DFT results

Compound & System & Method & Remark & Lower-bound log₁₀ uptake-rate ratio, oxidised Mo/HfO2, at 250 °C & Lower-bound log₁₀ uptake-rate ratio, oxidised Mo/HfO2, at 400 °C & Lower-bound log₁₀ uptake-rate ratio, oxidised Mo/HfO2, at 550 °C & Upper limit of log10 of the uptake rate on oxidized Mo over that on HfO2 at 250 °C & Upper limit of log10 of the uptake rate on oxidized Mo over that on HfO2 at 400 °C & Upper limit of log10 of the uptake rate on oxidized Mo over that on HfO2 at 550 °C \\
\hline
amorphous MoO3 with 4.1 OH per nm² (a model of molybdenum's native oxide) versus amorphous HfO2 with 6.7 OH per nm² & initial uptake of MoO2Cl2 after the inhibitor butylphosphonic acid (100 Pa; a full layer wherever it stays), precursor at 10 Pa & transition-state theory on HSE06-D3(BJ)//r2SCAN+rVV10 (no better than guessing on published processes) & r2SCAN+rVV10 missed its lab check on sticking probabilities; first steps on ideal surfaces, not a film's selectivity; one patch of a glass that a learned potential made; the limits are for a further step that takes 1 s or no time; this approach missed its lab check on selectivity; uptake on HfO2 is rough; uptake on oxidised Mo is rough & 0.8 & 0.6 & 0.4 & 2.9 & 2.1 & 1.7 \\